Computed values

- tetragonal ordered GaP₀.₁₂₅As₀.₈₇₅ (No. 121), Pb substitutional on Ga (PbGa) (next to 3 As and 1 P), on 1 of 16 sublattice sites: DFT-PBEsol (remark: doubtful) substitution energy E_sub 1.78 eV
- orthorhombic W₂Ru₅Co (No. 38), Mo substitutional on W (MoW) (site 1 of 2), on 1 of 8 sublattice sites: PET-OMAD-S (machine-learned potential) substitution energy E_sub 0.06 eV